First-principles data

rhombohedral YAuOSe (R3m, No. 160); MS2; D(E) averaged from about 0.2 eV below to about 0.2 eV above E$_{F}$ 0.202 states/eV per atom; mean Fermi velocity ⟨v$_{F}$⟩ 2.477 10⁵ m/s
rhombohedral ordered Hf$_{0.4}$Zr$_{0.6}$C (R$\bar{3}$m, No. 166), under uniaxial strain of -0.5% in the [1$\bar{1}$00] direction; GGA-PBEsol; D(E) averaged from about 0.2 eV below to about 0.2 eV above E$_{F}$ 0.149 states/eV per atom; ΔE vs. the undeformed cell 0.436 meV atom⁻¹; tension-positive uniaxial stress -2.120 GPa